compound & space group & theory & result & experiment \\
\hline
rock-salt SnSe & Fm-3m & DFT (PBEsol) & density 6.24 g/cm³; energy above competing phases -69 meV/atom; states at Fermi level 0.01 per eV per atom & SnSe (Pnma): density = 6.18 g/cm³ (theoretical (fully dense) density) \\
NaMgAlP2 & P21/c & r2SCAN meta-GGA & volume 21 Å³/atom & - \\
BaCu3Al2(110) surface & Cmmm & r2SCAN meta-GGA & surface energy 0.8 J/m2 & - \\
LiRu3 & P-3m1 & r2SCAN meta-GGA & density 9.17 g/cm³; cohesive energy 5.04 eV/atom; states at Fermi level 0.72 per eV per atom & - \\
TaAgAl & Cmme & r2SCAN meta-GGA & formation energy -0.2 eV/atom & - \\
GeSi2O6 & C2/c & HSE06 hybrid DFT & computed least direct gap 6.85 eV & - \\
ZrIr2Pd2 & Cmmm & the RPA on the rivals' mixture (on r2SCAN's orbitals) & energy above the rivals' mixture by the RPA 24 meV per atom & - \\
RbPtGa6(100) surface & P4/mmm & r2SCAN meta-GGA & surface energy 0.6 J/m2 & - \\